Relaxed structures from a DFT study of interstitial O near the interface of ZrO2/SiO2 on Si(001)

They can include metastable forms and reference structures, such as a clean host or a free molecule. Learned potentials proposed many of the starting structures, and made any amorphous part.

A periodic cell (H4O131Si122Zr33, charge -1, net moment 1 μB), relaxed in r2SCAN:
290
Lattice="10.8885 0 0 0 10.8885 0 1.0815 -0.3679 38.1182" pbc="T T T"
O 2.859 2.697 0.187
Si 4.038 3.823 0.295
O 8.317 8.083 0.259
Si 9.464 9.235 0.308
Si 1.594 1.696 0.426
Si 1.99 6.998 0.391
Si 4.097 9.339 0.41
Si 7.2 6.934 0.523
Si 7.527 1.768 0.572
Si 9.194 3.552 0.626
Si 2.829 0.008 1.621
Si 0.247 8.111 1.577
Si 8.485 -0.006 1.744
Si 5.683 2.745 1.66
Si 3.033 5.427 1.74
Si 8.312 5.35 1.825
Si 5.626 8.163 1.759
Si 0.108 2.728 1.874
Si 4.276 1.341 2.984
Si 9.787 6.761 3.028
Si 1.535 9.5 3.024
Si 1.567 4.123 3.092
Si 7.03 9.541 3.066
Si 9.787 1.267 3.222
Si 6.929 4.066 3.18
Si 4.342 6.773 3.15
Si 5.631 -0.002 4.406
Si 2.937 2.704 4.394
Si 8.405 8.138 4.393
Si 2.917 8.159 4.413
Si 8.353 2.677 4.47
Si 0.221 5.456 4.467
Si 0.262 10.807 4.519
Si 5.648 5.436 4.555
Si 1.613 1.344 5.814
Si 6.983 1.332 5.81
Si 4.255 4.05 5.826
Si 9.739 4.063 5.805
Si 1.572 6.816 5.811
Si 7.061 6.807 5.83
Si 4.29 9.515 5.792
Si 9.737 9.469 5.822
Si 8.366 -0.031 7.145
Si 2.957 -0.008 7.19
Si 0.222 2.701 7.163
Si 5.642 2.703 7.168
Si 2.916 5.443 7.164
Si 8.398 5.424 7.194
Si 0.209 8.132 7.193
Si 5.668 8.164 7.167
Si 9.723 1.335 8.508
Si 1.567 4.089 8.527
Si 7.005 4.057 8.531
Si 4.3 6.783 8.524
Si 1.575 9.503 8.531
Si 7.033 9.52 8.54
Si 4.319 1.355 8.558
Si 9.749 6.782 8.572
Si 5.7 0.003 9.905
Si 11.064 -0.044 9.866
Si 8.356 2.684 9.887
Si 2.961 2.761 9.877
Si 5.655 5.422 9.897
Si 11.104 5.419 9.923
Si 2.957 8.156 9.89
Si 8.374 8.152 9.918
Si 1.566 1.358 11.117
Si 9.69 4.06 11.239
Si 4.358 9.515 11.235
Si 7.035 1.338 11.326
Si 4.325 4.084 11.314
Si 1.592 6.799 11.257
Si 6.995 6.79 11.265
Si 9.714 9.515 11.308
Si 2.972 0.064 12.447
Si 11.068 2.635 12.483
Si 8.344 5.435 12.623
Si 2.974 5.498 12.648
Si 11.12 8.154 12.622
Si 8.34 -0.056 12.739
Si 5.688 2.711 12.703
Si 5.686 8.164 12.67
Si 1.541 4.024 13.759
Si 1.674 9.589 13.799
Si 4.288 1.294 13.974
Si 9.79 1.307 13.982
Si 9.741 6.794 13.973
Si 7.018 4.099 14.09
Si 4.261 6.907 14.092
Si 7.011 9.463 14.195
Si 2.639 2.504 15.118
Si 10.948 5.167 15.12
Si 0.567 0.17 15.219
Si 8.736 2.947 15.257
Si 3.289 8.764 15.277
Si 5.108 10.386 15.285
Si 5.854 5.757 15.362
Si 8.254 7.832 15.503
O 1.578 1.378 15.651
O 9.856 4.068 15.724
O 7.073 6.75 15.81
H 0.855 5.802 16.193
O 3.075 3.31 16.458
O 8.201 2.176 16.594
O 11.217 10.246 16.624
H 5.386 -0.067 16.684
O 2.512 8.661 16.747
O 5.094 5.427 16.764
O 8.933 8.104 16.978
Si 1.305 9.368 17.605
O 6.506 3.603 17.896
Si 2.604 3.378 18.01
O 10.043 5.924 18.014
Si 7.872 2.749 18.079
O 1.084 3.989 18.104
Si 5.324 4.673 18.172
Si 9.8 7.514 18.235
O 11.246 8.241 18.267
O 2.673 1.899 18.629
O 9.248 3.493 18.553
O 3.845 4.206 18.681
Si 10.525 4.517 18.689
O 1.978 10.269 18.763
O 7.422 1.58 19.071
O 5.951 5.608 19.329
Si 2.079 0.768 19.61
O 9.013 7.77 19.651
O 0.576 1.275 19.974
O 6.633 10.152 20.062
O 10.773 4.788 20.25
Si 7.522 0.609 20.352
O 9.119 0.304 20.486
O 2.957 0.602 20.946
Si 6.405 5.26 20.852
Si 10.381 1.06 21.134
O 7.859 4.614 21.104
Si 9.231 8.056 21.245
Zr 5.979 8.883 21.42
O 5.319 4.214 21.487
O 6.391 6.736 21.535
O 10.432 9.006 21.546
O 3.276 5.801 21.705
O 7.086 1.252 21.754
O 10.028 2.456 21.941
Zr 9.759 4.513 21.878
O 4.118 8.284 21.879
O 9.371 6.657 22.111
O 7.904 8.652 22.074
O 2.903 3.18 22.222
O 1.546 7.705 22.225
Si 3.926 4.419 22.251
O 11.001 0.309 22.43
Si 3.026 7.223 22.425
O 5.288 10.401 22.675
Zr 3.238 1.079 22.878
O 11.336 4.83 23.211
Zr 0.689 9.257 23.184
Zr 7.625 6.711 23.38
O 2.575 9.997 23.406
Zr 6.559 0.919 23.672
O 4.924 2.052 23.729
O 1.628 1.827 23.812
O 3.873 4.681 23.893
O 6.496 5.104 23.871
O 8.886 4.899 23.981
Zr 10.444 1.574 24.072
O 8.414 2.037 24.104
O 3.358 7.262 24.096
O 5.9 7.706 24.059
Zr 1.909 3.839 24.239
Zr 4.426 9.271 24.258
O 11.471 7.845 24.748
Zr 10.444 6.024 24.84
O 10.654 10.634 24.842
O 8.749 7.467 24.879
O 6.282 10.159 24.971
Zr 7.528 3.67 25.093
Zr 5.052 6.007 25.051
O 3.779 0.357 25.235
O 11.025 3.127 25.348
O 1.415 5.492 25.56
O 6.593 1.698 25.709
O 2.753 3.045 25.989
O 5.627 4.092 25.952
Zr 4.616 2.277 26.124
Zr 2.144 7.334 26.098
O 3.744 8.747 26.146
O 6.718 6.282 26.421
O 3.78 6.041 26.614
O 8.625 9.733 26.641
O 9.815 6.006 26.72
Zr 8.314 7.575 26.912
Zr 10.52 10.441 26.913
Zr 6.8 10.611 26.889
O 1.514 0.805 27.016
O 8.025 3.749 27.004
O 1.279 9.129 26.995
O 9.958 1.495 27.116
Zr 3.05 10.445 27.051
Zr 0.972 2.75 27.262
O 4.807 0.683 27.543
O 6.492 8.78 27.725
Zr 6.493 4.853 27.96
O 5.029 3.275 28.214
O 1.864 6.873 28.161
O 9.959 7.928 28.203
O 7.371 1.046 28.339
O 10.427 3.942 28.341
Zr 8.911 2.492 28.535
O 2.337 3.745 28.451
Zr 3.29 5.523 28.619
O 8.016 6.13 28.662
Zr 9.964 5.874 28.944
O 5.212 6.269 28.991
O 2.848 9.6 29.012
O 10.618 10.36 29.007
Zr 0.832 8.534 29.14
Zr 5.677 1.703 29.406
O 0.9 1.902 29.503
O 7.286 3.435 29.547
Zr 5.806 8.254 29.596
O 5.466 10.444 29.89
O 3.739 1.456 30.036
O 11.13 6.949 30.284
O 9.261 1.877 30.444
Zr 2.371 2.949 30.398
O 2.944 5.091 30.516
O 7.475 8.19 30.508
Zr 3.602 10.295 30.714
Zr 10.905 0.511 30.76
O 9.553 4.677 30.936
O 0.974 9.42 31.019
O 4.497 8.456 31.139
O 5.855 2.457 31.424
Zr 7.93 3.23 31.577
O 1.918 0.958 31.786
O 1.073 3.741 31.826
Si 7.811 8.384 32.088
O 3.547 3.403 32.244
Si 10.597 4.539 32.161
O 7.056 4.887 32.276
O 9.285 7.876 32.346
Zr 11.305 7.923 32.371
O 9.925 0.111 32.484
O 2.428 7.24 32.475
O 7.53 9.932 32.457
Si 4.833 2.567 32.695
Zr 2.569 5.267 32.662
O 7.833 1.69 32.82
O 11.226 5.852 32.835
O 3.05 9.829 32.804
O 6.644 7.529 32.88
O 4.235 1.09 33.047
Si 8.437 0.226 33.109
Si 2.711 0.478 33.153
O 4.774 5.986 33.247
O 9.795 3.602 33.269
Si 6.415 5.934 33.297
Zr 4.231 8.084 33.366
O 5.45 3.258 34.041
O 11.21 8.723 34.197
O 1.913 0.773 34.497
O 2.379 5.14 34.633
O 5.307 9.236 34.612
O 8.291 0.047 34.731
O 7.215 5.789 34.712
Si 9.996 3.429 34.921
O 3.281 7.572 35.071
O 11.511 2.865 35.297
O 8.801 2.494 35.448
O 3.497 2.5 35.545
O 9.651 4.893 35.509
O 9.227 7.461 35.465
Si 1.96 1.932 35.632
Si 5.124 2.756 35.566
Si 10.731 8.108 35.594
Si 7.832 1.215 35.743
O 6.226 1.554 35.749
Si 8.492 6.034 35.681
Si 2.353 6.385 35.662
O 11.736 6.903 35.989
O 5.431 3.774 36.818
O 10.8 9.193 36.84
O 1.865 1.237 37.103
O 2.803 5.816 37.132
O 8.198 0.75 37.245
O 7.87 5.955 37.188
H 5.83 9.544 37.326
H 10.772 3.621 37.426
O 4.097 7.824 38.078

A periodic cell (H4O131Si122Zr33, charge -2), relaxed in r2SCAN:
290
Lattice="10.8885 0 0 0 10.8885 0 1.0815 -0.3679 38.1182" pbc="T T T"
O 3.056 8.167 0.025
O 8.371 8.102 0.279
Si 1.601 1.665 0.425
O 2.891 2.631 0.419
Si 2.055 6.935 0.405
Si 7.228 6.955 0.448
Si 9.542 9.229 0.373
Si 4.067 3.756 0.502
Si 4.121 9.324 0.472
Si 7.572 1.719 0.593
Si 9.206 3.52 0.647
Si 0.293 8.043 1.607
Si 2.823 10.862 1.657
Si 5.732 2.654 1.751
Si 8.299 5.336 1.788
Si 3.038 5.39 1.842
Si 5.666 8.13 1.772
Si 8.521 10.852 1.796
Si 0.109 2.684 1.889
Si 4.288 1.276 3.039
Si 9.786 6.713 3.032
Si 1.553 4.08 3.137
Si 1.559 9.448 3.058
Si 7.053 9.506 3.097
Si 6.967 4.036 3.201
Si 4.367 6.76 3.188
Si 9.807 1.245 3.267
Si 2.947 2.666 4.423
Si 8.424 8.098 4.413
Si 5.642 10.832 4.45
Si 8.381 2.661 4.509
Si 0.206 5.413 4.497
Si 2.946 8.135 4.458
Si 0.283 10.769 4.545
Si 5.671 5.402 4.574
Si 1.63 1.307 5.844
Si 6.996 1.305 5.828
Si 4.268 4.02 5.843
Si 1.579 6.778 5.824
Si 9.752 9.436 5.843
Si 4.308 9.478 5.845
Si 9.75 4.032 5.858
Si 7.078 6.771 5.854
Si 8.38 -0.06 7.162
Si 2.972 -0.037 7.225
Si 0.24 2.665 7.194
Si 5.653 2.674 7.187
Si 2.926 5.41 7.18
Si 8.406 5.396 7.229
Si 0.224 8.1 7.211
Si 5.686 8.123 7.201
Si 9.733 1.302 8.53
Si 4.308 6.748 8.546
Si 4.332 1.332 8.583
Si 7.01 4.027 8.555
Si 1.583 4.059 8.551
Si 9.762 6.757 8.595
Si 1.584 9.473 8.553
Si 7.048 9.493 8.56
Si 11.074 -0.074 9.887
Si 5.713 -0.022 9.922
Si 2.974 2.736 9.902
Si 8.364 2.654 9.904
Si 5.661 5.391 9.92
Si 11.116 5.391 9.941
Si 2.967 8.127 9.908
Si 8.388 8.128 9.939
Si 1.575 1.332 11.134
Si 4.366 9.493 11.247
Si 7.044 1.313 11.344
Si 9.697 4.034 11.251
Si 4.334 4.058 11.339
Si 1.602 6.773 11.273
Si 7.002 6.766 11.278
Si 9.725 9.49 11.329
Si 2.983 0.04 12.463
Si 11.074 2.611 12.494
Si 8.351 5.41 12.634
Si 11.13 8.128 12.638
Si 5.699 2.686 12.722
Si 2.982 5.475 12.665
Si 5.692 8.144 12.678
Si 8.348 -0.079 12.754
Si 1.543 4.002 13.768
Si 1.682 9.567 13.813
Si 4.295 1.273 13.992
Si 9.795 1.287 13.995
Si 9.745 6.771 13.982
Si 7.025 4.08 14.103
Si 4.266 6.893 14.1
Si 7.013 9.443 14.202
Si 2.642 2.486 15.126
Si 10.954 5.147 15.13
Si 0.572 0.151 15.227
Si 8.741 2.928 15.267
Si 3.296 8.747 15.291
Si 5.116 10.365 15.301
Si 5.857 5.744 15.366
Si 8.255 7.814 15.501
O 1.585 1.358 15.661
O 9.865 4.046 15.734
O 7.08 6.729 15.822
H 0.864 5.785 16.198
O 3.069 3.304 16.46
O 8.203 2.158 16.603
O 11.218 10.227 16.63
H 5.399 -0.093 16.7
O 5.074 5.424 16.756
O 2.52 8.649 16.762
O 8.941 8.11 16.965
Si 1.308 9.355 17.615
O 6.5 3.609 17.866
Si 2.593 3.376 18.011
O 10.024 5.921 17.996
Si 7.859 2.749 18.079
O 1.073 3.988 18.099
Si 5.314 4.671 18.164
Si 9.796 7.512 18.227
O 11.25 8.222 18.266
O 2.655 1.896 18.625
O 9.235 3.492 18.554
O 3.837 4.201 18.678
Si 10.512 4.52 18.684
O 1.971 10.266 18.768
O 7.381 1.59 19.067
O 5.949 5.61 19.308
Si 2.057 0.77 19.612
O 9 7.788 19.628
O 11.438 1.274 19.955
O 6.601 10.161 20.07
O 10.765 4.812 20.236
Si 7.488 0.619 20.351
O 9.088 0.334 20.478
Si 6.397 5.282 20.839
O 2.93 0.619 20.948
Si 10.354 1.087 21.123
O 7.846 4.628 21.086
Si 9.216 8.089 21.222
Zr 5.939 8.899 21.443
O 5.297 4.247 21.467
O 6.388 6.766 21.499
O 10.421 9.041 21.511
O 7.049 1.274 21.744
O 3.244 5.829 21.683
O 4.067 8.3 21.749
O 10.018 2.493 21.915
Zr 9.747 4.545 21.871
O 9.357 6.687 22.078
O 7.897 8.682 22.058
O 2.888 3.207 22.206
Si 3.902 4.452 22.23
O 1.51 7.725 22.213
O 10.967 0.34 22.421
Si 2.999 7.264 22.384
O 5.234 10.436 22.68
Zr 3.219 1.108 22.879
O 11.326 4.878 23.191
Zr 0.66 9.286 23.169
Zr 7.621 6.765 23.356
O 2.547 10.015 23.383
Zr 6.539 0.94 23.665
O 4.911 2.094 23.711
O 1.604 1.863 23.795
O 6.476 5.16 23.811
O 3.85 4.726 23.868
O 8.873 4.94 23.952
O 5.875 7.777 23.974
Zr 10.427 1.602 24.075
O 8.4 2.061 24.062
O 3.352 7.328 24.057
Zr 1.889 3.878 24.223
Zr 4.383 9.335 24.282
O 11.461 7.877 24.738
O 10.643 -0.232 24.814
Zr 10.432 6.056 24.834
O 8.757 7.511 24.842
Zr 7.497 3.705 25.028
Zr 5.036 6.061 25
O 6.253 10.188 24.97
O 3.742 0.398 25.192
O 11.008 3.191 25.32
O 1.406 5.535 25.556
O 6.58 1.739 25.67
O 5.608 4.139 25.884
O 2.736 3.087 25.966
Zr 4.597 2.306 26.066
Zr 2.123 7.381 26.102
O 3.724 8.802 26.17
O 6.707 6.34 26.341
O 3.77 6.095 26.575
O 8.612 9.775 26.585
O 9.807 6.06 26.711
O 8.026 3.815 26.918
Zr 8.303 7.625 26.878
Zr 10.499 10.485 26.898
Zr 6.774 10.615 26.885
O 1.487 0.861 26.964
O 9.939 1.552 27.045
O 1.25 9.171 26.982
Zr 2.996 10.491 27.087
Zr 0.95 2.805 27.245
O 4.804 0.694 27.474
O 6.555 8.779 27.737
Zr 6.474 4.888 27.879
O 5.013 3.31 28.117
O 1.875 6.955 28.181
O 9.925 7.979 28.197
O 7.369 1.091 28.264
O 10.39 4.001 28.327
O 2.298 3.82 28.419
Zr 8.895 2.54 28.477
Zr 3.285 5.573 28.591
O 7.961 6.226 28.63
Zr 9.906 5.925 28.942
O 5.222 6.275 28.925
O 2.693 9.784 29.047
O 10.577 10.418 28.959
Zr 11.655 8.59 29.172
Zr 5.674 1.752 29.3
O 7.275 3.53 29.438
O 0.865 1.966 29.461
Zr 5.857 8.202 29.606
O 5.501 10.44 29.802
O 3.723 1.504 29.878
O 11.039 6.977 30.29
O 9.204 1.894 30.368
Zr 2.376 2.969 30.351
O 3.087 5.069 30.48
Zr 10.843 0.578 30.744
Zr 3.705 10.36 30.686
O 7.327 8.095 30.792
O 9.51 4.733 30.977
O 4.383 8.438 30.956
O 11.603 9.434 31.058
O 5.9 2.377 31.275
Zr 7.891 3.326 31.514
O 1.834 0.97 31.712
O 1.108 3.906 31.728
O 3.58 3.312 32.217
Si 10.61 4.62 32.17
O 7.691 10.298 32.205
Si 7.605 8.675 32.309
O 2.452 7.246 32.421
Zr 11.106 7.99 32.442
O 4.205 0.83 32.488
Si 4.84 2.352 32.533
O 6.931 4.703 32.504
O 10.06 0.393 32.598
Zr 2.643 5.296 32.595
O 9.104 8.119 32.612
O 2.952 9.776 32.818
O 7.954 1.944 32.856
O 11.171 5.957 32.855
Si 2.666 0.46 33.037
O 4.836 6.094 33.032
Si 8.527 0.468 33.102
Zr 4.225 8.067 33.213
O 6.249 8.413 33.18
O 9.969 3.65 33.313
Si 6.217 5.457 33.738
O 5.419 2.484 33.966
O 11.338 8.863 34.225
O 2.211 1.022 34.438
O 7.481 6.262 34.444
O 2.507 5.27 34.559
O 8.232 0.199 34.692
Si 10.198 3.54 34.947
O 5.642 4.64 34.968
O 3.577 7.625 35.073
O 11.739 3.067 35.317
O 9.159 2.477 35.532
O 9.716 4.994 35.489
O 9.451 7.589 35.544
Si 2.2 2.151 35.633
Si 5.325 3.141 35.558
Si 8.619 6.209 35.592
Si 2.578 6.465 35.638
Si 10.936 8.234 35.645
O 3.647 2.829 35.691
Si 7.993 1.375 35.793
O 6.539 2.015 35.972
O 1.104 7.062 35.976
O 10.971 9.261 36.94
O 2.014 1.308 37.04
O 5.465 3.832 37.145
O 2.938 5.817 37.102
O 7.907 6.095 37.069
O 8.352 0.71 37.241
H 5.844 9.538 37.383
H 10.819 3.563 37.453

A periodic cell (H4O131Si122Zr33), relaxed in HSE06:
290
Lattice="10.8885 0 0 0 10.8885 0 1.0815 -0.3679 38.1182" pbc="T T T"
O 2.904 2.702 0.182
Si 4.075 3.834 0.292
O 8.405 8.141 0.284
Si 9.549 9.295 0.341
Si 2.075 7.043 0.372
Si 1.65 1.698 0.452
Si 4.173 9.382 0.463
Si 7.567 1.798 0.612
Si 7.31 6.981 0.587
Si 9.242 3.566 0.671
Si 0.324 8.138 1.581
Si 2.892 0.039 1.663
Si 5.725 2.782 1.68
Si 3.081 5.45 1.728
Si 8.537 0.026 1.771
Si 5.698 8.187 1.788
Si 0.166 2.74 1.894
Si 8.392 5.378 1.875
Si 4.332 1.377 3.013
Si 1.595 9.52 3.044
Si 1.621 4.15 3.097
Si 9.867 6.795 3.05
Si 7.091 9.569 3.094
Si 9.84 1.292 3.245
Si 6.977 4.096 3.198
Si 4.394 6.787 3.152
Si 5.684 0.023 4.423
Si 2.984 2.734 4.409
Si 2.973 8.175 4.423
Si 8.464 8.161 4.409
Si 8.4 2.702 4.481
Si 0.282 5.478 4.482
Si 0.311 10.823 4.533
Si 5.692 5.458 4.569
Si 1.658 1.367 5.821
Si 7.033 1.357 5.822
Si 4.3 4.074 5.84
Si 9.784 4.088 5.811
Si 1.627 6.837 5.824
Si 7.108 6.83 5.836
Si 4.338 9.536 5.799
Si 9.787 9.491 5.838
Si 2.998 0.01 7.192
Si 8.411 -0.01 7.152
Si 0.261 2.719 7.165
Si 5.683 2.722 7.175
Si 8.439 5.443 7.197
Si 2.961 5.463 7.175
Si 0.256 8.149 7.2
Si 5.712 8.184 7.172
Si 9.761 1.356 8.513
Si 1.605 4.108 8.526
Si 7.043 4.077 8.532
Si 4.341 6.804 8.529
Si 1.615 9.523 8.533
Si 7.072 9.54 8.54
Si 4.357 1.373 8.559
Si 9.788 6.801 8.572
Si 5.734 0.017 9.902
Si 11.098 -0.029 9.864
Si 8.387 2.7 9.887
Si 2.994 2.776 9.871
Si 5.69 5.438 9.896
Si 11.138 5.433 9.918
Si 2.992 8.174 9.892
Si 8.408 8.169 9.912
Si 1.598 1.374 11.109
Si 9.72 4.08 11.23
Si 1.622 6.814 11.25
Si 4.392 9.531 11.234
Si 7.062 1.353 11.321
Si 4.353 4.099 11.306
Si 7.026 6.81 11.256
Si 9.743 9.531 11.301
Si 3.004 0.082 12.436
Si 11.091 2.647 12.466
Si 2.999 5.509 12.638
Si 8.372 5.456 12.609
Si 11.142 8.163 12.61
Si 8.361 -0.048 12.728
Si 5.709 2.722 12.692
Si 5.713 8.173 12.664
Si 1.557 4.037 13.74
Si 1.7 9.6 13.772
Si 4.308 1.31 13.97
Si 9.808 1.32 13.962
Si 9.759 6.812 13.968
Si 7.041 4.119 14.06
Si 4.284 6.915 14.083
Si 7.03 9.472 14.184
Si 2.643 2.513 15.101
Si 10.959 5.172 15.102
Si 0.584 0.175 15.184
Si 8.746 2.961 15.227
Si 3.306 8.771 15.252
Si 5.123 10.392 15.266
Si 5.878 5.761 15.351
Si 8.264 7.843 15.499
O 1.591 1.379 15.624
O 9.865 4.075 15.7
O 7.086 6.76 15.798
H 0.852 5.791 16.194
O 3.038 3.327 16.449
O 8.185 2.199 16.559
O 11.223 10.241 16.582
H 5.405 -0.073 16.668
O 2.516 8.657 16.718
O 5.139 5.401 16.758
O 8.925 8.106 16.987
Si 1.305 9.364 17.56
O 6.474 3.545 17.945
Si 2.577 3.394 17.997
O 10.042 5.937 18.038
Si 7.865 2.727 18.055
O 1.065 4.008 18.132
Si 5.315 4.646 18.166
Si 9.8 7.527 18.236
O 11.242 8.257 18.252
O 9.219 3.502 18.533
O 2.636 1.917 18.62
O 3.824 4.211 18.663
Si 10.496 4.518 18.692
O 1.974 10.271 18.719
O 7.477 1.521 19.03
O 5.928 5.567 19.347
Si 2.042 0.764 19.562
O 9.028 7.776 19.668
O 11.421 1.241 19.944
O 6.621 10.116 20.042
Si 7.51 0.571 20.323
O 10.694 4.752 20.27
O 9.095 0.255 20.541
O 2.912 0.597 20.909
Si 6.341 5.206 20.872
Si 10.371 1.029 21.128
O 7.786 4.562 21.161
Si 9.174 8.01 21.271
Zr 5.941 8.827 21.359
O 5.244 4.174 21.506
O 6.316 6.674 21.572
O 7.035 1.236 21.708
O 10.335 8.969 21.675
O 3.218 5.777 21.756
O 10.008 2.418 21.947
Zr 9.688 4.479 21.882
O 4.101 8.249 21.962
O 9.29 6.603 22.121
O 7.818 8.583 22.064
O 2.814 3.169 22.23
Si 3.856 4.383 22.272
O 1.512 7.697 22.253
O 11.04 0.298 22.413
Si 2.982 7.2 22.469
O 5.354 10.291 22.655
Zr 3.098 1.048 22.825
O 11.245 4.816 23.231
Zr 0.658 9.24 23.213
Zr 7.542 6.65 23.393
O 2.555 9.975 23.366
Zr 6.544 0.878 23.605
O 4.838 1.947 23.663
O 1.569 1.837 23.82
O 3.82 4.604 23.926
O 6.431 5.038 23.929
Zr 10.399 1.559 24.041
O 8.817 4.894 24.012
O 8.377 2.017 24.086
O 3.31 7.22 24.135
O 5.848 7.633 24.133
Zr 1.815 3.847 24.249
Zr 4.401 9.221 24.227
Zr 10.383 6.042 24.826
O 11.425 7.848 24.778
O 10.598 10.639 24.835
O 8.684 7.462 24.861
O 6.193 10.178 24.979
Zr 7.474 3.64 25.131
Zr 4.993 5.949 25.089
O 3.675 0.329 25.191
O 10.96 3.088 25.348
O 6.537 1.704 25.614
O 1.336 5.496 25.556
Zr 4.494 2.208 25.812
O 2.674 3.036 25.988
O 5.554 4.03 26.041
Zr 2.103 7.325 26.135
O 3.669 8.777 26.133
O 6.658 6.29 26.438
O 3.717 6.036 26.63
O 8.562 9.781 26.62
O 9.734 6.014 26.7
Zr 6.769 -0.221 26.86
Zr 8.26 7.599 26.87
Zr 10.482 10.438 26.906
O 1.431 0.797 26.987
O 7.951 3.768 27.032
O 1.244 9.141 27.004
Zr 2.986 10.476 27.033
O 9.891 1.479 27.159
Zr 0.894 2.739 27.252
O 4.671 0.91 27.456
O 6.454 8.844 27.683
Zr 6.455 4.928 27.999
O 9.936 7.952 28.123
O 1.862 6.883 28.186
O 7.219 1.157 28.29
O 10.346 3.942 28.332
O 2.207 3.762 28.444
Zr 8.847 2.505 28.533
O 4.862 3.686 28.567
Zr 3.319 5.47 28.63
O 7.974 6.207 28.667
Zr 9.908 5.892 28.874
O 5.167 6.4 28.979
O 2.748 9.701 29.019
O 10.571 10.346 28.997
Zr 11.671 8.525 29.122
Zr 5.548 1.897 29.322
O 11.72 1.88 29.51
O 7.235 3.463 29.54
Zr 5.771 8.327 29.533
O 5.382 10.506 29.785
O 3.676 1.519 30.019
O 10.996 6.963 30.25
O 9.176 1.862 30.426
Zr 2.277 2.958 30.354
O 2.806 5.091 30.508
O 7.393 8.297 30.532
Zr 10.834 0.489 30.736
Zr 3.597 10.371 30.662
O 9.444 4.63 30.942
O 4.426 8.492 31.045
O 11.73 9.385 31.027
O 5.764 2.542 31.397
Zr 7.836 3.231 31.546
O 1.883 0.86 31.774
O 0.946 3.702 31.792
Si 7.71 8.471 32.1
Si 10.479 4.506 32.158
O 3.387 3.362 32.263
O 7.114 4.94 32.332
O 9.837 0.103 32.445
O 2.289 7.258 32.421
O 9.157 7.915 32.403
Zr 11.143 7.942 32.352
O 7.416 9.989 32.54
Zr 2.346 5.199 32.585
O 4.445 5.923 32.598
Si 4.737 2.596 32.67
O 7.777 1.729 32.809
O 11.124 5.846 32.773
O 3.155 9.812 32.82
O 6.578 7.575 32.919
O 4.209 1.084 32.987
Si 8.384 0.278 33.12
Si 2.701 0.446 33.138
Zr 4.018 7.926 33.115
O 9.782 3.613 33.343
Si 6.7 6.001 33.42
O 5.092 5.914 33.891
O 5.397 3.234 34.011
O 11.233 8.774 34.161
O 1.949 0.723 34.507
O 2.436 5.289 34.552
O 8.31 0.125 34.746
O 7.55 5.862 34.748
Si 10.067 3.436 34.976
O 3.397 7.697 34.982
O 11.565 2.817 35.301
O 3.513 2.474 35.543
O 8.829 2.563 35.51
Si 5.129 2.765 35.557
O 9.879 4.913 35.6
Si 2.495 6.498 35.624
O 9.405 7.513 35.562
Si 10.871 8.225 35.624
O 6.252 1.579 35.731
Si 1.997 1.876 35.655
Si 7.864 1.28 35.782
Si 8.752 6.068 35.8
O 1.028 7.059 35.997
O 5.448 3.78 36.801
O 10.908 9.29 36.875
O 1.926 1.192 37.123
O 2.968 5.907 37.064
O 8.036 5.965 37.246
O 8.215 0.801 37.275
H 5.907 9.597 37.379
H 10.815 3.612 37.463
O 4.175 7.885 38.093
